When rock-salt yttrium arsenide (space group Fm-3m) is calculated with DFT-PBE, the density is 5.500 g/cm^3, the mean distance to the closest neighbouring atom is 2.913 Å, the unit-cell parameter a is 5.827 Å and the average distance from the As site to its 6 nearest neighbors is 2.913 Å. As measured, YAs (Fm-3m) has a density of 5.59 g/cm³ (298 K) and a = 5.786 Å (NaCl type).

When CdZn4Te5 (space group R3m) is calculated with DFT-PBEsol, the density is 5.767 g/cm^3, the mean distance to the closest neighbouring atom is 2.642 Å, the unit-cell parameter a is 4.345 Å, the cell parameter along the c axis is 53.48 Å and the average distance from the Te site to its 4 nearest neighbors is 2.667 Å.

When alpha-antimony(III) oxide ((001) biaxial strain, ε = +1%) is calculated with r2SCAN+D3(BJ), the density is 5.648 g/cm^3, the mean distance to the closest neighbouring atom is 1.987 Å, the minimum first-shell distance around Sb is 1.986 Å, the distance from antimony to the furthest atom in its first coordination sphere is 1.989 Å and the out-of-plane strain normal to (001) is -0.587 %. Measurements on unstrained Sb2O3 (senarmontite, Fd-3m) find a density of 5.58 g/cm³.

We ran DFT-PBE on RhTe2 (space group Pa-3) and found that its density is 8.551 g/cm^3, its mean distance to the closest neighbouring atom is 2.695 Å, its unit-cell parameter a is 6.528 Å and its average distance from the Rh site to its 6 nearest neighbors is 2.695 Å. Experiment gives it a density of 8.84 g/cm³ (pyrite, polycrystal) and a = 6.441 Å (pyrite, low form).

When TaSi4C3Ge2 (space group R3m) is calculated with rev-vdW-DF2, the density is 5.555 g/cm^3, the mean distance to the closest neighbouring atom is 2.087 Å, the unit-cell parameter a is 3.035 Å, the cell parameter along the c axis is 53.35 Å and the Ta-site bond distance averaged over the first neighbor shell is 2.102 Å.

When Si3C5 (space group P-43m) (-1.5% biaxial strain in the (001) plane) is calculated with DFT-PBE, the density is 3.301 g/cm^3, the mean distance to the closest neighbouring atom is 1.732 Å, the minimum first-shell distance around C is 1.653 Å, the distance from carbon to the furthest atom in its first coordination sphere is 1.865 Å and the out-of-plane strain normal to (001) is 0.848 %.

When V2TiC3 (space group P-3m1) is calculated with DFT-PBE, the density is 5.467 g/cm^3, the mean distance to the closest neighbouring atom is 2.101 Å, the unit-cell parameter a is 2.986 Å, the cell parameter along the c axis is 7.307 Å and the average distance from the V site to its 6 nearest neighbors is 2.096 Å.

When NaBaZrBiO6 (space group F-43m) ((001) biaxial strain, ε = +1.2%) is calculated with DFT-PBE, the density is 6.147 g/cm^3, the mean distance to the closest neighbouring atom is 2.271 Å, the minimum first-shell distance around Ba is 2.976 Å, the distance from barium to the furthest atom in its first coordination sphere is 3.001 Å and the out-of-plane strain normal to (001) is -0.526 %.